First-principles data

crystal & symmetry & case & functional & remark & result \\
\hline
pristine Mo(110) & - & tricarbonyl(trimethylenemethane)ruthenium adsorbed on a full inhibitor layer of trimethoxy(propyl)silane (bound by Si(nPr)(OMe)3 → SiC5H13O2* + CH2O* + ½ H2; 2.0 per nm²), lateral cell area: 1.54 nm² & rev-vdW-DF2//r²SCAN+rVV10 & not checked against measurements & adsorption energy for molecular (undissociated) adsorption, negative if favorable -0.59 eV \\
hafnium zirconium oxide HfZrO$_{4}$ & No. 7 & rhodium-for-hafnium substitution (Rh$_{\mathrm{Hf}}$), ordered alloy, lowest-energy configuration for each charge state & HSE06 & not checked against measurements & donor level (+1/0) above E$_{v}$ 1.10 eV; pressure coefficient of ε(+1/0) − E$_{V}$ -10 meV/GPa; pressure coefficient of the (+1/0) transition level relative to the conduction band, as depth below the CBM 21 meV/GPa \\
amorphous InGaZnO4 (cooled at 3 K/ps) & - & O atom (bonded to 2 In and 2 Zn; 3.26 Å from the defect) at an O vacancy (charge +2; the missing O was bonded to 2 Ga and 2 Zn; nearest metals Ga at 2.1 Å, Zn at 2.2 Å, Zn at 2.3 Å, Ga at 2.3 Å and In at 3.4 Å) & r2SCAN & not checked against measurements; a learned potential made the glass; without the cell's charged background, about 0.2 eV higher per unit of positive charge; with the core hole its sign may differ & initial-state O 1s core-level binding energy shift relative to the O average in the defect-free film -0.05 eV; O 1s binding energy shift in the initial-state approximation, relative to the same atom without the defect 0.20 eV \\
a-In–Ga–Zn–O with cation ratio In:Ga:Zn = 1:1:2 & - & O atom (bonded to 2 In and 2 Zn; 3.20 Å from the defect) at an O vacancy holding two H (charge +2; as one H on metal and a hydroxyl; the missing O was bonded to 2 In and 2 Zn; nearest metals In at 2.0 Å, Zn at 2.5 Å, In at 2.8 Å, Zn at 3.1 Å and Zn at 3.5 Å) & LAK on r²SCAN geometries & such values missed their lab check; a learned potential made the glass; the sign means little, as η is near 1 & ¹⁷O quadrupole coupling constant (C_Q) 0.89 MHz \\
an extra Mg atom in organosilicate glass (SiCOH) with one methyl group to each Si & - & charge +1, mean over cells' lowest sites & r2SCAN & this method missed its lab check; the glass is a bond-switching model & nearest-neighbour distance from Mg 2.11 angstrom \\
Rh & Fm-3m & interstitial C at the coherent twin boundary on (111) & RPBE on r²SCAN geometries & not checked against measurements & segregation energy for the most stable site in the planar fault, with negative values meaning binding 0.154 eV; minimum segregation energy among sites near the fault, negative if attractive 0.016 eV \\
pristine (001) facet of C54-type TiSi$_{2}$ & - & N atom (bonded to 2 C and Si, and to Ti of the surface; one of 2 alike) of intact adsorbed SiH2(NEt2)2, coverage 0.64 × 10¹⁴ cm⁻² & PBEsol ΔSCF on r²SCAN+rVV10 geometries & its lab check passed, but had no case like this; the thin slab distorts; the surface is metastable, as it has a lower form; partly dissociated, with a bond stretched by over 18% & N 1s core-level binding energy relative to E$_{F}$ (calibrated against one experimental peak) 398.41 eV \\
RuCp2 adsorbed on 4H-SiC(0001), with one H on each top Si atom & - & adsorbed as the whole molecule, 1.02 per square nanometre & r²SCAN+rVV10 & - & closest-contact distance between adsorbate H and surface H atoms not bonded to each other 2.46 angstrom \\
a-In–Ga–Zn–O with cation ratio In:Ga:Zn = 5:1:6 & - & In atom (neighbours O at 2.15, 2.15, 2.17, 2.20, 2.20 and 2.31 Å; nearest metal In at 3.13 Å; 5.35 Å from the defect) at an O vacancy (charge +1; the missing O was bonded to 1 In and 2 Zn; nearest metals Zn at 1.9 Å, Zn at 1.9 Å, In at 2.3 Å, Zn at 2.8 Å and Zn at 3.1 Å) & r2SCAN & a learned potential made the glass; it may ionize in a larger cell; this form is never the stable one in HSE06 & atomic s spin population ρ$_{s}$ in the PAW sphere 0.004 electrons; p-electron spin moment of the atom within its PAW sphere 0.002 electrons; d spin density integrated over the atom's PAW sphere 0.001 electrons \\
Mg/Ta co-substituted wurtzite AlN with cation-site fractions of 4.17% Mg and 2.08% Ta & - & stress-free, Al$_{45}$Mg$_{2}$TaN$_{48}$ SQS supercell, one configuration, monodomain & HSE06 & the same calculation in r2SCAN+rVV10 missed its lab check & d$_{33}$ 6.3 pm/V; d$_{31}$ -2.5 pm/V; d$_{15}$ -2.7 pm/V; piezoelectric strain coefficient d33,f of a laterally clamped film, along c 4.68 pm/V \\
α-quartz SiO2(0001) with 9.7 geminal silanols per nm² & - & etch step (*O)Si(OH)3 + H2O(g) + NH3(g) → *OH + NH3(g) + Si(OH)4(g) (H2O breaking the last Si-O back bond, with NH3 as the proton's relay; once the site has reacted with 1 H2O), 1.44 nm² cell & HSE06-D3(BJ)//r²SCAN+rVV10 & r2SCAN+rVV10 missed its lab check on barriers; other bonds change too & reverse activation energy relative to the adsorbed products 0.49 eV; overall energy barrier (largest increase from any state to a subsequent one, including desorption) 2.12 eV \\
the gas-phase reaction Rh(acnac)3 + NH3 → Rh(NH2)(acnac)2 + Hacnac & - & acnac: 4-methylamino-3-penten-2-onato & ωB97M(2)//PBE0-D3(BJ) & not checked against measurements; the saddle lies below the separated products; the barrier from the reactants' complex may be much higher & Δ‡H (one step, 298 K, from separated reactants) 63.7 kJ mol⁻¹ \\
amorphous GaZnO_x (Ga/Zn = 5/1) & - & O atom (bonded to 2 Ga and 1 Zn at 1.79 to 2.13 Å), pristine, quenched model 2 & r²SCAN with semicore states & such values missed their lab check; a learned potential made the glass & ¹⁷O quadrupole coupling constant (C_Q) -5.05 MHz \\
the gas-phase reaction SeH(OSiMe3) → Se + SiMe3(OH) & - & - & transition-state theory on ωB97M(2)//PBE0-D3(BJ) & not checked against measurements; the products need a change of spin & lg(k∞/s⁻¹) at T = 200 °C -6.0; lg(k∞/s⁻¹) at T = 300 °C -2.6; lg(k∞/s⁻¹) at T = 400 °C -0.3 \\
Chevrel phase InMo$_{6}$Se$_{8}$ & - & geometry optimized at the r²SCAN level & r²SCAN + Boltzmann transport with a constant relaxation time & this method missed its lab check on Hall coefficients for a constant mean free path; a component's sign depends on the scattering that is assumed & normal Hall coefficient at 295 K (low field along a, negative for n-type conduction) -11.1 ×10⁻¹⁰ m³/C; 295 K low-field ordinary Hall coefficient (B along c, electrons negative, holes positive) -8.86 ×10⁻¹⁰ m³/C; ordinary ⟨R$_{H}$⟩ (295 K, B → 0, orientation average) -10.3 ×10⁻¹⁰ m³/C \\
SiCl$_{4}$ on pristine rutile-type GeO$_{2}$(110) & - & adsorbed as the whole molecule, 0.93 per square nanometre & RPBE-D3//r²SCAN+rVV10 & not checked against measurements; depends on the slab's thickness; at best metastable, as a reacted form is lower in r2SCAN+rVV10 & adsorption energy E$_{ads}$ (negative = exothermic) -0.50 eV \\
reaction Ni(tmeda)(C2H5)Cl* → Ni(tmeda)(C2H4)Cl* + H* on Al/Ni-terminated NiAl(110) & - & tmeda: tetramethylethylenediamine & optB88-vdW//rev-vdW-DF2 & the same calculation in rev-vdW-DF2 missed its lab check & activation energy (E$_{a}$) relative to the adsorbed reactant state 1.53 eV \\
gaseous SiClI3 & - & name: chlorotriiodosilane & B2GP-PLYP-D3(BJ)//ωB97X-D3(BJ) & - & vertical ionization potential 9.32 eV \\
2H-AlN & - & hydrogen-for-nitrogen substitution (H$_{\mathrm{N}}$), direction-averaged, neutral vacancy-interstitial-type complex with hydrogen off-center, concentration 1x10^20 cm^-3 & HSE06 (partly with r²SCAN force constants) + T-matrix and Boltzmann transport & the same calculation in r2SCAN missed its lab check & reduction in lattice thermal conductivity at 300 K 61 %; 300 K thermal resistivity rise due to defects 4.6 m K/kW \\
slab of Si(111) whose top-layer atoms are each capped with one H & - & etch step (*Si)GeH2Cl + HF(g) → *SiH + GeH2ClF(g) (HF breaking the last Ge-Si back bond), periodic slab with a lateral area of 1.15 nm² & r²SCAN+rVV10 & - & zero-point contribution to the activation barrier measured from the adsorbed reactant -0.11 eV; transition-state ZPVE relative to that of the separated reactants -0.06 eV; ZPE correction to the reactant adsorption energy 0.05 eV; zero-point energy correction to the reaction energy from separated reactants to separated products 0.01 eV \\
a-HfO$_{2}$ slab with 6.7 surface OH per nm² & - & reaction O-[C4H12NSi]* + HfCl4 → O-HfCl3* + [C4H12NSi]Cl at a full inhibitor layer of bis(dimethylamino)dimethylsilane (bound by SiMe2(NMe2)2 + H* → SiC4H12N* + C2H7N; 1.7 per nm²), lateral cell area: 1.19 nm² & ωB97M-V//r²SCAN+rVV10 & not checked against measurements; an unconfirmed saddle; one patch of a glass that a learned potential made & ΔE‡ relative to the separated reactants 0.76 eV; activation energy from the adsorbed state 3.28 eV \\
amorphous SiC:H with a hydrogen content of 42 at.% (simulation cell Si$_{40}$C$_{44}$H$_{60}$) & - & reaction Si-CH3 + NH3 → Si-NH2 + CH4 of one molecule with one Si-CH3 bond, single typical site, bond length 1.89 Å, first shell of target Si: 4 C, of leaving C: 3 H and 1 Si, angles to the bond at C: 104°, 109°, 122° & rev-vdW-DF2 on r²SCAN+rVV10 geometries & the same calculation in r2SCAN+rVV10 missed its lab check on reaction energies; the glass is a bond-switching model & final-state energy relative to the free reactant molecule and pristine glass (by-product in the gas phase, negative if exoergic) -0.69 eV \\
gas-phase reaction Zr(N(CH3)2)4 + HOSiH2OSiH2OH → Zr(OSiH2OSiH2OH)(N(CH3)2)3 + HN(CH3)2 & - & second reactant: a molecular model of a pair of neighbouring silanols; surface modeled: silica & ωB97X-D3(BJ) & - & d(Zr-N) for the reacting bond of reactant 1 2.05 angstrom; Mayer's bond order for the reacting zirconium-nitrogen bond in the first-listed reactant 0.90; Zr partial charge in the first reactant (Hirshfeld scheme) 0.67 e; reacting H-O bond distance in reactant 2 0.97 angstrom; Mayer bond order (MBO) of the reactive H–O bond in the second reactant 0.93 \\
intermetallic IrAl & No. 221 & isolated [111] nanowire with a diameter of 0.44 nm, made, 6 atoms per unit cell, composition Al$_{3}$Ir$_{3}$ & RPBE on rescaled r²SCAN geometries & not checked against measurements & formation energy per atom relative to the parent bulk crystal at 0 K 1.728 eV per atom; excess energy per unit nominal surface area at 0 K 2.24 J m-2 \\
C on Si's site near the interface of nitrided SiO2 on the polar faces of 4H-SiC & - & 5.8 Å into the 4H-SiC from interface 1, the Si face, (0001), of 4H-SiC against nitrided SiO2, at a site bonded to 4 C & HSE06 & one site in one model; one charge is only metastable; this method missed its lab check & +2/+1 trap level above the valence band edge of 4H-SiC -0.37 eV; +2/+1 defect level measured down from the conduction-band bottom of 4H-SiC 3.50 eV; Fermi level above the amorphous SiO$_{2}$ VBM at which charge states +2 and +1 have equal formation energy 2.12 eV; CTL (+2/+1) depth below the a-SiO$_{2}$ CBM 5.35 eV; +1/0 trap level above the valence band edge of 4H-SiC -0.11 eV; +1/0 defect level measured down from the conduction-band bottom of 4H-SiC 3.24 eV \\
PH on Ni-terminated δ-Ni$_{2}$Si(100), axes b < a < c & - & - & rev-vdW-DF2 & - & shortest adsorbate-to-substrate P–Ni bond distance 2.20 angstrom; shortest adsorbate-to-substrate P–Si bond distance 2.81 angstrom; P–H bond length in the adsorbate 1.44 angstrom \\
intermetallic RuAl & No. 221 & freestanding (110) thin film (t = 2.95 nm), 14 atomic planes, ordered array of 7.9 H adatoms per nm² on the upper surface & PBEsol on rescaled r²SCAN geometries & a slightly lower magnetic state may exist & density of states at the Fermi energy per conductor atom 0.805 states/(eV atom) \\
amorphous InGaO_x (In/Ga = 1/5) & - & O atom (neighbours Ga at 1.85 Å (which has 4 O), Ga at 1.93 Å (5 O), Ga at 1.99 Å (5 O); 1.76 Å from the defect) at an O vacancy (charge +1; the missing O was bonded to 3 Ga; nearest metals Ga at 1.5 Å, Ga at 2.4 Å, Ga at 2.7 Å, Ga at 2.8 Å and Ga at 3.1 Å) & LAK on r²SCAN geometries & not checked against measurements; a learned potential made the glass; it may ionize in a larger cell; this form is never the stable one in HSE06 & ¹⁷O Fermi contact term -66.2 MHz; principal value of A(¹⁷O) with the smallest magnitude -59.5 MHz; ¹⁷O hyperfine tensor eigenvalue of second-largest magnitude -59.6 MHz; largest-magnitude principal value of the ¹⁷O hyperfine tensor -79.7 MHz \\
nickel silicide NiSi & No. 62 & MnP-type phase, lattice parameters b < a < c, shear deformation in the (001)[010] system with relaxation of the other stresses & r2SCAN & - & Ni–Ni distance for the most elongated Ni–Ni neighbor pair under 10.5% shear strain 2.995 angstrom; Ni–Ni distance for the most elongated Ni–Ni neighbor pair under 10.9% shear strain 3.021 angstrom; Ni–Ni distance for the most elongated Ni–Ni neighbor pair under 11.4% shear strain 3.051 angstrom; Ni–Ni distance for the most elongated Ni–Ni neighbor pair under 12.2% shear strain 3.118 angstrom; Ni–Ni distance for the most elongated Ni–Ni neighbor pair under 14% shear strain 3.190 angstrom \\
Ab Bc-stacked BN bilayer at 0° twist & - & +1% in-plane biaxial strain, sites labeled bottom to top, uppercase for anions and lowercase for cations & HSE06 on r²SCAN+rVV10 geometries & not checked against measurements & absolute K-point VBM position (referenced to the vacuum above) -6.547 eV; VBM weight on layer 1 from the bottom 100 %; VBM weight on layer 2 from the bottom 0.00 %; E$_{CBM}$(M) − E$_{vac}$ (top side) -0.787 eV; fraction of the CBM state localized on layer 1 from the bottom 39 %; fraction of the CBM state localized on layer 2 from the bottom 61 % \\
O interstitial at the asymmetric 70° (10 $\bar{6}$ $\bar{4}$ 1)/(8 $\bar{6}$ $\bar{2}$ $\bar{9}$) grain boundary in hcp Ru & - & MLIP stability rank 71/137 (rank 1 most stable), solute coverage 0.99 atoms/nm² & LAK + Landauer transport & the same calculation in r2SCAN missed its lab check on pure metals' clean boundaries & excess specific resistance relative to the clean boundary 0.135 fΩ m²; specific resistance 0.900 fΩ m²; average electron reflection coefficient, incident from the (10 $\bar{6}$ $\bar{4}$ 1) grain 56.1 %; average electron reflection coefficient, incident from the (8 $\bar{6}$ $\bar{2}$ $\bar{9}$) grain 61.3 %; Landauer conductance per unit area 0.6524 ×10¹⁵ S/m² \\
aqueous equilibrium [MoO3Cl]⁻ + Cl⁻ + H2O + H⁺ ⇌ [MoO2Cl2(OH)(H2O)]⁻ & - & - & ωB97M-V/SMD//B3LYP-D4 with 12 explicit outer waters & not checked against measurements, and ωB97M-V/SMD's mean absolute error on binding constants is 1.8 log units & log K value for the reaction at 25 °C -2.3; ΔG°_rxn(25 °C) 13.4 kJ mol⁻¹ \\